Relaxed structures from a DFT study of a regular Si-O bond near the interface of HfO2/SiO2 on Si(110)

They can include metastable forms and reference structures, such as a clean host or a free molecule. Learned potentials proposed many of the starting structures, and made any amorphous part.

A reaction's end (FH5Hf34O130Si122), relaxed in r2SCAN:
292
Lattice="10.8885 0 0 0 11.549 0 -0.6497 0.8591 35.8661" pbc="T T T"
Si 2.409 5.856 0.15
Si 6.718 7.975 0.241
Si 2.549 9.867 0.239
Si 6.764 3.961 0.324
Si 8.025 5.998 0.255
Si 1.188 7.912 0.305
Si 7.914 10.035 0.322
Si 1.235 0.23 0.545
Si 6.506 0.375 0.505
Si 2.591 2.137 0.452
Si 8.108 2.05 0.497
Si 1.114 3.944 0.513
Si 3.936 5.968 2.062
Si 5.314 7.913 2.165
Si 3.895 9.805 2.21
Si 5.364 4.073 2.253
Si 9.344 5.982 2.251
Si 10.734 7.917 2.27
Si 9.34 9.854 2.252
Si 5.19 0.21 2.383
Si 10.774 0.174 2.439
Si 9.445 2.103 2.397
Si 3.941 2.184 2.357
Si 10.705 4.059 2.422
Si 2.605 5.992 4.097
Si 6.629 7.899 4.143
Si 6.654 0.191 4.222
Si 7.998 2.124 4.241
Si 6.673 4.077 4.207
Si 8.02 6.002 4.19
Si 1.202 7.897 4.197
Si 2.579 9.8 4.187
Si 8.008 9.813 4.194
Si 1.258 0.192 4.294
Si 2.556 2.164 4.251
Si 1.219 4.095 4.283
Si 5.298 0.207 6.131
Si 3.951 2.144 6.14
Si 5.304 4.071 6.12
Si 3.933 5.987 6.077
Si 9.373 5.997 6.12
Si 5.299 7.901 6.083
Si 10.758 7.901 6.141
Si 3.952 9.823 6.114
Si 9.375 9.818 6.129
Si 10.737 0.202 6.156
Si 9.38 2.137 6.163
Si 10.735 4.076 6.196
Si 1.243 0.203 8.031
Si 6.651 0.214 8.05
Si 6.659 4.063 8.049
Si 2.597 5.97 8.048
Si 8.009 5.998 8.03
Si 6.629 7.904 8.018
Si 2.59 2.142 8.058
Si 8.022 2.14 8.098
Si 1.225 4.06 8.113
Si 1.253 7.913 8.052
Si 2.603 9.835 8.055
Si 8.002 9.822 8.055
Si 9.447 6.019 9.886
Si 5.25 7.894 9.931
Si -0.15 11.75 9.894
Si 3.907 2.149 10.011
Si 9.433 2.137 10.007
Si 5.331 4.036 9.996
Si -0.134 4.09 10.047
Si 3.93 5.939 10.017
Si -0.101 7.934 9.968
Si 3.921 9.839 10.028
Si 9.388 9.829 9.966
Si 5.282 11.764 9.96
Si 6.923 4.031 11.766
Si 8.125 6.02 11.776
Si 6.697 7.871 11.756
Si 1.148 11.767 11.804
Si 6.714 11.773 11.81
Si 2.408 2.21 11.869
Si 1.254 7.892 11.903
Si 8.025 9.805 11.896
Si 8.161 2.052 11.99
Si 2.555 5.959 11.973
Si 2.536 9.869 11.976
Si 1.034 4.099 12.113
Si 4.014 2.376 13.507
Si 5.482 4.179 13.509
Si 5.23 0.422 13.576
Si 5.392 8.027 13.669
Si -0.144 11.621 13.738
Si 4.095 6.028 13.774
Si 9.284 5.979 13.799
Si -0.097 7.784 13.8
Si 9.432 9.654 13.803
Si 4.109 9.946 13.752
Si 9.262 1.877 14.148
Si 10.48 3.991 14.168
F 1.227 2.411 14.681
H 5.937 0.715 14.824
O 1.167 11.413 14.758
H 8.27 6.225 14.866
H 2.163 2.63 15.014
O 6.35 8.324 14.97
O 3.487 2.788 15.118
O 5.755 4.033 15.185
O 0.775 7.874 15.225
O 3.564 5.481 15.283
O 8.735 9.338 15.277
O 8.239 1.471 15.411
O 3.904 9.768 15.386
O 0.213 4.436 15.666
Si 4.253 4.097 15.857
Si 7.263 9.226 15.946
O 6.828 10.784 16.132
Si 1.16 11.394 16.36
Si 7.605 0.582 16.636
Si 0.902 8.56 16.672
O 0.315 10.073 16.759
Si 3.448 9.885 16.908
O 0.483 1.132 16.986
O 2.636 11.286 17.005
Si -0.169 4.542 17.212
O 2.45 8.62 17.153
O 4.139 3.953 17.435
O 9.354 5.399 17.387
O 7.188 8.482 17.364
O 6.524 1.427 17.529
O 8.775 11.65 17.652
O 0.04 7.814 17.787
O 10.386 3.157 17.975
O 1.029 5.223 18.066
O 4.537 9.899 18.109
Si 0.462 1.935 18.367
Si 8.605 5.763 18.741
O 7.015 5.89 18.671
O 1.925 2.339 18.964
Si 6.513 1.806 19.116
O 8.954 7.334 19.201
Hf 6.831 7.949 19.199
Hf 3.652 3.719 19.342
Si 10.481 7.935 19.316
O 7.299 3.175 19.356
Hf 9.136 11.111 19.493
O -0.109 1.022 19.621
Si 1.213 5.475 19.674
O 4.748 7.889 19.675
Si 4.217 9.471 19.663
O 4.999 2.057 19.751
O 2.802 5.547 19.879
O 7.721 9.625 19.891
O 7.262 0.615 19.973
O 10.394 9.407 19.988
O 8.981 4.989 20.115
O 0.519 6.887 20.129
O 2.721 9.795 20.124
O 0.552 4.264 20.521
O 5.005 4.783 20.508
Hf 6.978 4.554 20.747
O 5.235 10.108 20.744
O 6.686 6.728 21.033
Hf 1.584 1.498 21.058
O 2.987 2.964 21.123
Hf 4.473 6.642 21.434
O 9.036 11.291 21.529
Hf 6.909 10.778 21.608
O 3.149 12.041 21.765
Hf 4.57 2.103 21.977
Hf 10.073 4.662 21.951
O 3.071 7.97 22.024
O 0.705 11.214 21.988
O 6.371 3.057 22.067
O 9.525 7.45 22.123
Hf 2.466 10.011 22.133
Hf 9.978 9.436 22.247
O 8.048 5.026 22.552
O 7.777 9.224 22.615
O 5.631 12.005 22.624
O 9.429 2.88 22.71
O 1.002 2.17 22.827
O 3.381 5.577 22.806
Hf 7.711 7.133 22.831
O 0.512 5.545 23.004
O 0.932 8.792 22.951
O 5.582 7.404 23.118
Hf 10.126 0.883 23.23
Hf 1.764 6.987 23.457
O 3.74 2.888 23.721
Hf 7.559 2.912 23.758
O 3.759 10.03 23.754
O 8.205 0.966 23.869
O 9.787 10.502 23.903
O 5.961 4.68 24.456
Hf 3.995 4.831 24.539
Hf 4.849 8.502 24.627
O 6.259 10.13 24.634
Hf 4.947 11.684 24.577
Hf 1.887 2.299 24.741
O 6.035 1.874 24.801
O 8.316 6.724 24.765
O 3.306 7.129 24.843
O 0.167 1.159 25.01
O 3.106 0.773 25.256
O 2.062 4.279 25.273
O 0.664 6.816 25.364
Hf 8.252 10.548 25.4
O 7.941 3.519 25.655
Hf 7.13 5.449 26.025
O 5.847 7.089 26.003
O 9.677 9.216 25.997
Hf 9.776 7.34 26.129
O 8.853 12.041 26.475
O 3.877 5.418 26.65
O 4.486 9.242 26.605
O 5.239 11.811 26.638
Hf 6.43 2.343 26.746
Hf 1.731 5.683 26.802
O 1.578 2.054 26.886
Hf -0.128 12.077 27.047
O 7.351 9.851 27.074
O 4.383 2.572 27.179
O 8.556 6.145 27.343
Hf 3.234 0.801 27.412
O 6.218 4.273 27.417
O 1.722 10.844 27.373
Hf 4.443 7.342 27.464
O 0.122 4.675 27.564
O 2.429 7.551 27.608
Hf 5.708 10.213 27.925
O -0.143 7.423 27.992
Hf 1.106 9.047 28.263
Hf 4.376 4.183 28.419
O 6.793 1.627 28.522
O -0.452 1.761 28.486
O 2.437 4.565 28.475
O 10.365 10.458 28.457
Hf 1.019 3.048 28.7
O 5.345 8.504 28.94
Hf 9.757 5.678 28.982
O 4.884 6.061 29.031
O 4.276 11.443 29.02
O 2.621 1.846 29.262
O 8.24 4.627 29.735
O 8.018 11.287 29.665
Si 9.488 10.633 29.819
Si 7.293 1.156 29.972
O 0.179 4.344 30.129
O 1.728 8.984 30.072
O 4.682 3.298 30.304
O 9.194 9.154 30.298
Hf 4.093 1.148 30.592
O 8.33 2.192 30.623
Hf 5.349 7.217 30.637
O 9.74 6.735 30.659
O 6.017 0.914 30.925
O -0.484 11.464 30.854
O 7.217 7.53 31.045
Si 8.163 3.741 31.076
Si 8.778 7.899 31.2
O 3.986 8.406 31.37
Si 2.39 8.485 31.482
O 0.423 2.302 31.612
Si 0.047 3.888 31.697
Si 5.185 4.044 31.707
O 4.818 5.591 31.711
O 6.781 3.897 31.889
O 1.8 7.026 31.869
Si -0.23 0.886 32.104
O 9.386 4.071 32.114
O 3.275 11.761 32.107
O 1.104 4.648 32.653
O 8.999 8.359 32.738
O 1.98 9.49 32.67
O 4.412 3.086 32.794
O 9.277 1.112 32.908
Si 1.293 6.193 33.149
Si 2.267 11.013 33.127
O 0.845 11.771 33.096
O -0.172 6.636 33.636
Si 9.589 7.692 34.064
Si 4.354 3.049 34.425
O 2.283 6.412 34.438
Si 8.967 1.157 34.484
O 2.751 10.945 34.685
O 8.141 2.497 34.896
O 2.811 3.061 34.906
O 5.117 4.402 34.923
O 8.431 6.889 34.858
H 5.162 8.81 34.918
O 8.193 11.332 34.884
O 5.04 1.683 34.981
O -0.625 8.842 34.985
O -0.503 1.275 35.213
H -0.482 4.627 35.241

A reaction's end (FH5Hf34O130Si122), relaxed in r2SCAN:
292
Lattice="10.8885 0 0 0 11.549 0 -0.6497 0.8591 35.8661" pbc="T T T"
Si 2.36 5.841 0.157
Si 7.98 5.996 0.23
Si 6.662 7.966 0.243
Si 2.509 9.86 0.232
Si 6.719 3.954 0.317
Si 1.147 7.903 0.303
Si 7.858 10.025 0.328
Si 2.544 2.126 0.439
Si 1.191 0.217 0.55
Si 6.454 0.366 0.513
Si 8.058 2.04 0.5
Si 1.061 3.931 0.514
Si 3.879 5.955 2.07
Si 5.311 4.064 2.248
Si 9.289 5.973 2.238
Si 5.256 7.902 2.17
Si 3.839 9.796 2.212
Si 10.68 7.908 2.263
Si 9.283 9.843 2.258
Si 5.132 0.202 2.388
Si 10.718 0.164 2.442
Si 9.388 2.092 2.403
Si 3.885 2.177 2.351
Si 10.647 4.049 2.422
Si 2.54 5.982 4.102
Si 6.588 0.181 4.229
Si 7.934 2.115 4.242
Si 2.49 2.155 4.243
Si 6.609 4.067 4.207
Si 7.958 5.991 4.18
Si 1.136 7.886 4.194
Si 6.565 7.888 4.15
Si 2.514 9.79 4.185
Si 7.942 9.803 4.198
Si 1.192 0.182 4.303
Si 1.153 4.086 4.288
Si 5.224 0.196 6.135
Si 3.878 2.133 6.133
Si 5.231 4.06 6.116
Si 3.859 5.977 6.086
Si 9.299 5.987 6.118
Si 5.225 7.89 6.089
Si 10.681 7.892 6.133
Si 3.878 9.812 6.115
Si 9.3 9.809 6.137
Si 10.663 0.191 6.165
Si 9.309 2.128 6.167
Si 10.664 4.067 6.2
Si 1.161 0.193 8.047
Si 2.51 2.129 8.048
Si 6.574 4.052 8.049
Si 7.924 5.986 8.024
Si 1.166 7.904 8.044
Si 6.545 7.893 8.031
Si 6.569 0.203 8.059
Si 7.939 2.129 8.094
Si 1.149 4.051 8.122
Si 2.517 5.968 8.057
Si 2.521 9.822 8.052
Si 7.916 9.81 8.062
Si 9.354 6.002 9.883
Si 10.641 11.728 9.909
Si 3.825 2.135 9.994
Si 9.341 2.123 10.007
Si 5.228 4.038 9.986
Si 10.661 4.075 10.049
Si 3.84 5.941 10.033
Si 5.18 7.893 9.96
Si 10.69 7.921 9.952
Si 3.833 9.829 10.024
Si 9.289 9.817 9.981
Si 5.198 11.748 9.971
Si 2.288 2.184 11.814
Si 6.776 4.047 11.777
Si 8.026 6.007 11.771
Si 6.637 7.879 11.791
Si 1.057 11.734 11.823
Si 7.997 2.07 11.941
Si 1.167 7.867 11.868
Si 7.972 9.828 11.95
Si 6.591 11.76 11.852
Si 2.479 5.944 12.002
Si 2.454 9.835 11.976
Si 0.943 4.08 12.113
Si 3.804 2.364 13.507
Si 5.32 4.125 13.519
Si 5.074 0.432 13.601
Si 5.34 7.994 13.708
Si 4.04 9.902 13.736
Si 10.567 11.756 13.713
Si 3.996 6.008 13.833
Si 9.185 6.018 13.792
Si -0.145 7.781 13.78
Si 9.413 9.682 13.881
Si 9.044 1.941 14.086
Si 10.326 4.007 14.12
H 1.323 1.561 14.794
O 0.97 0.656 14.903
H 5.746 0.756 14.861
H 8.191 6.226 14.882
O 3.197 2.777 15.023
O 6.303 8.319 14.996
O 5.551 3.905 15.18
O 0.777 7.753 15.167
O 3.439 5.444 15.311
O 8.687 9.349 15.319
O 3.74 9.641 15.335
O 8.11 1.497 15.386
O 0.159 4.187 15.607
Si 4.025 3.98 15.839
Si 7.198 9.242 15.98
O 0.573 10.221 16.055
O 6.732 10.8 16.064
Si 0.872 8.689 16.479
Si 7.503 0.58 16.629
Si 1.201 11.67 16.575
F 1.466 1.835 16.79
Si 3.387 9.856 16.879
O 2.73 11.329 16.957
Si -0.167 4.383 17.178
O 2.323 8.664 17.199
O 3.98 3.808 17.418
O 9.394 5.303 17.391
O 7.138 8.546 17.411
O 6.45 1.425 17.54
O -0.19 8.256 17.591
O 8.685 11.63 17.594
O 10.442 2.962 17.901
O 1.049 5.134 17.932
O 4.519 9.798 18.019
O 0.307 11.843 17.969
Si 0.524 1.853 18.568
Si 8.645 5.814 18.717
O 7.063 5.992 18.675
Si 6.55 1.835 19.12
O 1.985 2.27 19.159
O 9.031 7.38 19.162
Si 10.523 8.082 19.176
O 7.267 3.254 19.273
Hf 6.916 8.1 19.296
Hf 3.694 3.685 19.383
Hf 9.37 11.258 19.414
Si 1.265 5.521 19.515
O 4.715 7.781 19.625
Si 4.311 9.383 19.59
O 5.054 2.027 19.816
O 2.845 5.516 19.764
O 0.663 7.009 19.794
O 8.033 9.721 19.808
O 7.409 0.71 19.948
O -0.184 1.376 20.018
O -0.313 9.486 19.983
O 9.01 5.026 20.092
O 2.946 9.913 20.21
O 0.576 4.403 20.448
O 5.632 9.862 20.419
O 5.047 4.811 20.512
Hf 7.021 4.6 20.71
O 6.741 6.781 21.028
Hf 1.67 1.531 21.193
O 3.095 2.992 21.216
Hf 4.53 6.655 21.427
Hf 7.091 10.807 21.491
O 9.149 11.308 21.505
Hf 10.125 4.685 21.917
O 3.238 12.058 21.94
Hf 4.669 2.089 22.037
O 6.455 3.068 22.037
O 3.114 7.974 22.02
O 0.802 11.226 22.037
O 9.601 7.442 22.061
Hf 10.052 9.437 22.19
Hf 2.531 10.017 22.192
O 8.104 5.053 22.535
O 7.846 9.22 22.525
O 5.738 11.909 22.545
O 9.488 2.906 22.707
O 3.424 5.584 22.806
Hf 7.79 7.151 22.811
O 1.043 2.236 22.91
O 0.556 5.568 22.982
O 0.982 8.788 22.963
O 5.648 7.392 23.121
Hf 10.171 0.891 23.222
Hf 1.823 6.986 23.46
Hf 7.633 2.933 23.725
O 3.793 2.903 23.772
O 3.85 9.994 23.77
O 8.275 0.991 23.874
O 9.803 10.48 23.865
O 6.011 4.694 24.437
Hf 4.04 4.833 24.539
Hf 4.937 8.466 24.645
O 6.356 10.088 24.646
Hf 5.053 11.635 24.551
O 6.066 1.871 24.72
Hf 1.967 2.277 24.78
O 8.365 6.789 24.764
O 3.363 7.133 24.852
O 0.239 1.096 25.016
O 3.21 0.731 25.266
O 2.103 4.27 25.294
O 0.707 6.796 25.374
Hf 8.344 10.509 25.406
O 7.984 3.511 25.639
Hf 7.187 5.444 26.003
O 5.892 7.069 26.02
O 9.854 9.259 26.028
Hf 9.837 7.365 26.13
O 8.889 12.011 26.487
O 4.561 9.239 26.627
O 5.387 11.799 26.624
Hf 6.463 2.328 26.695
O 3.909 5.415 26.661
Hf 1.767 5.663 26.816
O 1.64 2.009 26.893
Hf -0.073 12.03 27.038
O 7.447 9.723 27.053
O 4.418 2.543 27.156
O 8.617 6.129 27.323
Hf 3.308 0.753 27.397
O 6.24 4.274 27.363
O 1.767 10.815 27.384
Hf 4.485 7.333 27.478
O 0.165 4.635 27.573
O 2.475 7.542 27.626
Hf 5.827 10.174 27.921
O -0.09 7.383 27.994
Hf 1.136 9.027 28.262
Hf 4.426 4.158 28.397
O -0.4 1.72 28.479
O 6.816 1.75 28.523
O 2.483 4.523 28.477
O -0.495 10.422 28.479
Hf 1.063 3.011 28.699
Hf 9.792 5.65 28.968
O 4.918 6.036 29.037
O 5.414 8.484 28.959
O 4.357 11.414 28.999
O 2.656 1.786 29.259
O 7.997 11.312 29.539
O 8.262 4.618 29.729
Si 9.442 10.609 29.783
Si 7.307 1.184 29.937
O 0.205 4.307 30.134
O 1.721 8.963 30.088
O 4.685 3.267 30.297
O 9.038 9.151 30.254
Hf 4.117 1.107 30.578
O 8.363 2.178 30.626
O 9.766 6.752 30.623
Hf 5.356 7.182 30.648
O 6.05 0.909 30.908
O 10.316 11.423 30.869
Si 8.172 3.73 31.067
O 7.22 7.429 31.11
Si 8.766 7.874 31.181
O 3.981 8.367 31.37
Si 2.387 8.457 31.491
O 0.397 2.264 31.627
Si 0.045 3.856 31.699
Si 5.181 4.013 31.697
O 4.802 5.557 31.716
O 6.781 3.873 31.872
O 1.783 7.003 31.887
Si -0.274 0.851 32.103
O 9.387 4.068 32.113
O 3.265 11.742 32.102
O 1.09 4.62 32.67
O 9.036 8.365 32.704
O 1.994 9.461 32.687
O 4.407 3.061 32.792
O 9.241 1.091 32.92
Si 2.249 10.997 33.117
O 0.81 11.723 33.078
Si 1.269 6.167 33.158
O -0.198 6.608 33.654
Si 9.568 7.684 34.045
Si 4.315 3.035 34.417
Si 8.923 1.14 34.49
O 2.251 6.39 34.457
O 2.715 10.95 34.687
O 8.378 6.909 34.827
O 8.1 2.48 34.907
O 2.768 3.049 34.896
O 5.069 4.39 34.925
H 5.099 8.81 34.926
O 8.143 11.318 34.896
O 4.992 1.671 34.99
O 10.23 8.831 34.981
O -0.547 1.252 35.219
H -0.543 4.616 35.249

A reaction's end (FH5Hf34O130Si122), relaxed in r2SCAN:
292
Lattice="10.8885 0 0 0 11.549 0 -0.6497 0.8591 35.8661" pbc="T T T"
Si 2.396 5.863 0.15
Si 6.705 7.986 0.24
Si 2.538 9.876 0.234
Si 6.752 3.971 0.323
Si 8.013 6.009 0.253
Si 1.174 7.921 0.301
Si 7.899 10.046 0.325
Si 1.224 0.24 0.539
Si 6.493 0.386 0.51
Si 2.578 2.148 0.452
Si 8.096 2.06 0.493
Si 1.098 3.954 0.518
Si 3.921 5.979 2.06
Si 5.299 7.925 2.164
Si 3.881 9.818 2.208
Si 5.35 4.085 2.253
Si 9.328 5.995 2.253
Si 10.717 7.93 2.265
Si 9.323 9.868 2.255
Si 5.176 0.223 2.389
Si 10.759 0.186 2.432
Si 9.429 2.115 2.397
Si 3.927 2.198 2.359
Si 10.687 4.072 2.426
Si 2.585 6.007 4.092
Si 6.611 7.914 4.144
Si 6.634 0.207 4.233
Si 7.98 2.14 4.241
Si 6.655 4.093 4.209
Si 8.003 6.017 4.193
Si 1.183 7.912 4.192
Si 2.562 9.816 4.183
Si 7.988 9.829 4.197
Si 1.241 0.208 4.287
Si 2.538 2.18 4.253
Si 1.2 4.11 4.287
Si 5.274 0.226 6.142
Si 10.718 0.22 6.147
Si 3.928 2.164 6.146
Si 5.282 4.089 6.12
Si 3.909 6.006 6.072
Si 9.354 6.014 6.125
Si 5.276 7.918 6.081
Si 10.736 7.921 6.136
Si 3.929 9.84 6.113
Si 9.354 9.838 6.131
Si 9.362 2.155 6.164
Si 10.718 4.094 6.204
Si 1.222 0.227 8.02
Si 2.573 5.995 8.043
Si 7.986 6.015 8.032
Si 6.608 7.923 8.014
Si 6.624 0.237 8.066
Si 2.571 2.163 8.069
Si 7.996 2.161 8.094
Si 1.204 4.08 8.127
Si 6.633 4.082 8.05
Si 1.222 7.936 8.05
Si 7.971 9.845 8.054
Si 2.58 9.855 8.053
Si 9.411 6.034 9.897
Si 5.247 7.92 9.936
Si 10.7 11.773 9.866
Si 5.266 0.241 9.989
Si 3.889 2.172 10.025
Si 9.395 2.16 10.009
Si 5.308 4.06 9.999
Si 3.915 5.965 10
Si -0.15 7.963 9.956
Si 3.91 9.861 10.019
Si 9.345 9.866 9.968
Si -0.168 4.107 10.06
Si 6.852 4.06 11.808
Si 8.088 6.031 11.791
Si 6.712 7.921 11.758
Si 1.131 11.775 11.75
Si 2.377 2.216 11.87
Si 2.527 5.987 11.934
Si 1.231 7.912 11.86
Si 8.026 9.868 11.935
Si 6.649 11.818 11.886
Si 8.109 2.091 11.989
Si 2.521 9.883 11.956
Si 1.023 4.108 12.117
Si 5.364 4.202 13.524
Si 3.824 2.453 13.637
Si 5.388 8.082 13.642
Si 5.132 0.525 13.653
Si 4.049 6.114 13.724
Si 4.097 9.994 13.729
Si -0.128 11.7 13.694
Si 9.273 6.005 13.802
Si -0.082 7.784 13.773
Si 9.479 9.687 13.833
Si 9.248 1.901 14.114
Si 10.448 4.005 14.152
O 1.227 11.781 14.698
H 5.854 0.74 14.911
H 8.282 6.237 14.892
O 6.334 8.356 14.959
O 3.258 2.964 15.138
O 5.604 4.124 15.2
O 3.461 5.648 15.218
O 0.825 7.779 15.181
O 8.749 9.327 15.278
O 8.294 1.456 15.412
O 3.825 9.736 15.353
O 0.257 4.229 15.659
Si 4.074 4.239 15.838
Si 7.27 9.229 15.939
O 6.854 10.794 16.117
Si 1.186 11.469 16.266
O 0.4 10.08 16.451
Si 7.676 0.558 16.641
Si 0.922 8.548 16.587
Si 3.448 9.842 16.891
O 0.495 1.119 17.023
O 2.647 11.284 16.975
Si -0.142 4.47 17.199
O 2.434 8.612 17.171
O 9.404 5.372 17.35
H 3.431 0.969 17.363
O 4.034 4.277 17.427
O 7.186 8.482 17.354
F 3.99 1.732 17.537
O 6.649 1.423 17.558
O 8.842 11.566 17.635
O -0.001 7.919 17.719
O 10.358 3.126 18.01
O 1.053 5.177 18.029
O 4.533 9.905 18.083
Si 0.43 1.91 18.414
O 7.061 5.858 18.638
Si 8.651 5.731 18.714
O 1.885 2.317 19.008
Si 6.6 1.78 19.144
O 8.992 7.307 19.165
Hf 6.861 7.901 19.185
Hf 3.712 3.621 19.258
Si 10.51 7.929 19.273
O 7.401 3.138 19.384
Hf 9.151 11.062 19.505
Si 1.259 5.44 19.639
O 4.776 7.882 19.644
Si 4.244 9.461 19.649
O -0.126 0.984 19.653
O 5.104 2.047 19.808
O 2.842 5.476 19.87
O 7.741 9.571 19.905
O 7.317 0.567 19.985
O 0.584 6.882 20.035
O 10.424 9.382 19.985
O 9.015 4.985 20.105
O 2.748 9.792 20.105
O 0.567 4.261 20.505
O 5.042 4.736 20.451
Hf 7.008 4.529 20.739
O 5.258 10.106 20.724
O 6.697 6.692 21.011
Hf 1.613 1.481 21.074
O 3.028 2.931 21.097
Hf 4.467 6.582 21.38
O 9.059 11.24 21.543
Hf 6.931 10.738 21.623
O 3.176 12.019 21.779
Hf 10.097 4.636 21.939
Hf 4.6 2.091 21.98
O 3.08 7.931 21.981
O 0.734 11.189 21.994
O 6.395 3.053 22.084
O 9.542 7.417 22.099
Hf 2.49 9.984 22.122
Hf 10.001 9.398 22.251
O 8.076 5.004 22.543
O 7.8 9.188 22.63
O 5.661 11.983 22.62
O 9.45 2.849 22.701
O 1.022 2.159 22.832
O 3.407 5.545 22.789
Hf 7.724 7.099 22.819
O 0.958 8.764 22.945
O 0.534 5.525 22.99
O 5.595 7.374 23.09
Hf 10.15 0.851 23.228
Hf 1.792 6.96 23.44
O 3.755 2.875 23.725
O 3.785 9.995 23.736
Hf 7.587 2.88 23.756
O 8.23 0.932 23.868
O 9.816 10.469 23.908
O 5.979 4.661 24.456
Hf 4.015 4.814 24.533
Hf 4.882 8.468 24.606
O 6.281 10.108 24.623
Hf 4.963 11.656 24.568
Hf 1.908 2.283 24.741
O 6.054 1.847 24.792
O 8.334 6.704 24.755
O 3.331 7.103 24.824
O 0.186 1.137 25.008
O 3.123 0.748 25.25
O 2.078 4.264 25.269
O 0.683 6.795 25.355
Hf 8.274 10.524 25.396
O 7.958 3.495 25.654
Hf 7.148 5.427 26.018
O 5.865 7.069 25.993
O 9.699 9.194 26.005
Hf 9.795 7.316 26.119
O 8.871 12.017 26.472
O 3.89 5.403 26.645
O 4.507 9.223 26.589
O 5.255 11.794 26.631
Hf 6.439 2.324 26.738
Hf 1.744 5.666 26.797
O 1.594 2.037 26.882
Hf -0.112 12.059 27.044
O 7.366 9.829 27.067
O 4.393 2.556 27.172
O 8.574 6.125 27.336
Hf 3.248 0.781 27.404
O 6.23 4.256 27.409
O 1.735 10.825 27.368
Hf 4.457 7.328 27.452
O 0.135 4.655 27.559
O 2.444 7.538 27.598
Hf 5.721 10.194 27.912
O -0.124 7.397 27.985
Hf 1.116 9.03 28.255
Hf 4.389 4.168 28.412
O 6.8 1.617 28.518
O -0.438 1.745 28.483
O 2.451 4.549 28.473
O -0.509 10.444 28.457
Hf 1.032 3.033 28.694
O 5.351 8.49 28.933
Hf 9.77 5.661 28.977
O 4.898 6.046 29.022
O 4.289 11.425 29.012
O 2.63 1.826 29.257
O 8.248 4.615 29.728
O 8.026 11.276 29.656
Si 9.495 10.62 29.814
Si 7.3 1.143 29.967
O 0.189 4.327 30.127
O 1.733 8.969 30.067
O 4.686 3.282 30.301
O 9.197 9.14 30.29
Hf 4.1 1.13 30.584
O 8.336 2.18 30.619
Hf 5.353 7.205 30.627
O 9.748 6.722 30.654
O 6.024 0.9 30.921
O -0.486 11.452 30.857
O 7.222 7.513 31.037
Si 8.167 3.729 31.069
Si 8.782 7.885 31.191
O 3.989 8.39 31.367
Si 2.394 8.475 31.479
O 0.425 2.291 31.621
Si 0.049 3.877 31.696
Si 5.186 4.033 31.702
O 4.82 5.58 31.702
O 6.783 3.884 31.882
O 1.796 7.019 31.871
Si -0.234 0.875 32.106
O 9.387 4.061 32.109
O 3.272 11.758 32.105
O 1.099 4.643 32.657
O 8.997 8.351 32.728
O 1.987 9.483 32.666
O 4.41 3.087 32.796
O 9.27 1.104 32.907
Si 1.286 6.188 33.15
Si 2.265 11.007 33.123
O 0.838 11.756 33.099
O -0.18 6.632 33.639
Si 9.583 7.692 34.059
Si 4.342 3.059 34.425
O 2.272 6.412 34.442
Si 8.958 1.164 34.482
O 2.746 10.943 34.684
O 8.129 2.502 34.893
O 2.799 3.076 34.906
O 5.105 4.413 34.923
O 8.422 6.898 34.859
H 5.148 8.822 34.917
O 8.186 11.34 34.892
O 5.022 1.693 34.99
O -0.633 8.847 34.976
O -0.511 1.291 35.206
H -0.5 4.635 35.249
